Calculated properties

W-Rh-Co compound W2Rh3Co3 in P-6m2, neutral interstitial hydrogen atom, 24-atom cell | PBEsol+DMFT | highest long-lived on-site d-electron moment in the paramagnetic (PM) phase: 0.309 μB | maximum instantaneous local moment of a d shell: 1.496 μB
Zr-Nb-Al compound Zr3NbAl12 in P4mm, zinc at the aluminum position (site 2 of 8), 1 in 24 | HSE | N(E) within ~0.4 eV of EF: 0.231 states/eV per atom